DFT results

When orthorhombic CaZn2O3 in No. 71 is calculated with HSEsol, the calculated minimum direct energy gap is 3.697 eV, the hole effective mass mh* harmonically averaged over directions is 1.054 m_e, the G_VRH is 59.85 GPa, the VRH Young's modulus is 157.9 GPa, the Poisson's ratio from the Hill-averaged bulk and shear moduli is 0.320 and the polycrystalline longitudinal elastic wave velocity vl is 6.463 km/s.
We ran WC on rhombohedral KMg4As3 in No. 166 and found that its calculated minimum direct energy gap is 0.812 eV.
We ran PBE0 on InVO4-V ((100)-plane biaxial strain: +2%) and found that its calculated minimum direct energy gap is 3.626 eV.
We ran HSE06 on orthorhombic K2O in No. 62 and found that its calculated minimum direct energy gap is 3.671 eV and its optical transition energy (median) is 8.586 eV.
When hexagonal K2ScInO4 in No. 187 ((0001)-plane biaxial strain: +2%) is calculated with GLLB-SC, the calculated minimum direct energy gap is 4.808 eV.
We ran HISS on C12H12Cl4N2Pd in P-1 and found that its calculated minimum direct energy gap is 2.935 eV.
When monoclinic GaAlPAs in No. 8 is calculated with HSE06@PBE, the calculated minimum direct energy gap is 2.280 eV.
We ran PBE0 on orthorhombic BaCaHf2O6 in No. 38 and found that its calculated minimum direct energy gap is 6.397 eV.
We ran HSE06+D3(BJ) on monoclinic C10H10F6IN2P in No. 12 and found that its calculated minimum direct energy gap is 4.700 eV.
When orthorhombic BaSr3O8 in No. 69 is calculated with GW (G0W0@r2SCAN), the calculated minimum direct energy gap is 5.033 eV.
When triclinic Be2SnGePAs3 in No. 1 (1.5 GPa) is calculated with PBEsol, the calculated minimum direct energy gap is 0.820 eV.
We ran DD-PBE0 on tetragonal SrMoO4 in No. 141 and found that its calculated minimum direct energy gap is 6.930 eV.
When cubic Ba2TlNbO6 in No. 225 is calculated with r2SCANh, the calculated minimum direct energy gap is 3.845 eV.
We ran evGW@r2SCAN on tetragonal LiSr2AgO4 in No. 123 and found that its calculated minimum direct energy gap is 3.312 eV.
When monoclinic C10H4N2S2 in No. 14 is calculated with HSE06+D3(BJ), the calculated minimum direct energy gap is 2.695 eV and the hole effective mass mh* harmonically averaged over directions is 2.706 m_e.
We ran GLLB-SC on cubic K2LiGaF6 in No. 225 (10 GPa) and found that its calculated minimum direct energy gap is 11.66 eV.